Computed values

r2SCAN+rVV10 gives a Pca2_1 ZrO₂ (011) slab in vacuum (8 cation layers) (unpassivated film, in-plane lattice biaxially strained by -3%, c is the polar axis) (remark: not checked against measurements; it may have no barrier to the lower form; only metastable) a mean bond distance from O to its 2 nearest-neighbor cations at the surface the polarization points away from of 2.00 Å, an average net Bader charge of O with 2 cation neighbors at the P− surface of -1.25 e, a mean bond distance from O to its 3 nearest-neighbor cations at the surface the polarization points away from of 2.12 Å and an average net Bader charge of O with 3 cation neighbors at the P− surface of -1.31 e.